{"formula": "orthorhombic NaBC₄O₈", "sg": "No. 63", "xc": "r²SCAN", "remark": "without LO-TO splitting", "top zone-centre optical mode [cm-1]": 1838}
{"formula": "rhombohedral RhS₂Br₁₂", "sg": "No. 166", "xc": "r²SCAN+rVV10", "remark": "has imaginary modes; without LO-TO splitting", "top zone-centre optical mode [cm-1]": 310}
{"formula": "hexagonal Sn₃GaZr₅", "sg": "No. 193", "xc": "r²SCAN", "remark": "without LO-TO splitting", "top zone-centre optical mode [cm-1]": 247}
{"formula": "monoclinic ordered Ba₀.₅Sr₀.₅BiO₃", "sg": "No. 4", "xc": "r²SCAN", "remark": "without LO-TO splitting", "top zone-centre optical mode [cm-1]": 571}
{"formula": "2H-NbSe2", "sg": "P63/mmc", "xc": "r²SCAN+rVV10", "remark": "without LO-TO splitting", "top zone-centre optical mode [cm-1]": 302}
{"formula": "orthorhombic Sn₂Ca₃O₇", "sg": "No. 36", "xc": "r²SCAN", "remark": "without LO-TO splitting", "top zone-centre optical mode [cm-1]": 712}
{"formula": "Bi2InS4", "sg": "Pbam", "xc": "r²SCAN+rVV10", "remark": "has imaginary modes; without LO-TO splitting", "top zone-centre optical mode [cm-1]": 265}
{"formula": "cubic Cs₂MnFeC₆N₆", "sg": "No. 225", "xc": "r²SCAN", "remark": "has imaginary modes; without LO-TO splitting", "top zone-centre optical mode [cm-1]": 2183}
{"formula": "tetragonal Ta₂Ag₂BaO₇", "sg": "No. 139", "xc": "r²SCAN", "remark": "without LO-TO splitting", "top zone-centre optical mode [cm-1]": 765}
{"formula": "cubic GaLa₃", "sg": "No. 221", "xc": "r²SCAN", "remark": "has imaginary modes; without LO-TO splitting", "top zone-centre optical mode [cm-1]": 97}
{"formula": "LiYSe2", "sg": "R-3m", "xc": "r²SCAN", "remark": "without LO-TO splitting", "top zone-centre optical mode [cm-1]": 268}
{"formula": "monoclinic Zr₃Ba₂O₈", "sg": "No. 12", "xc": "r²SCAN", "remark": "without LO-TO splitting", "top zone-centre optical mode [cm-1]": 649}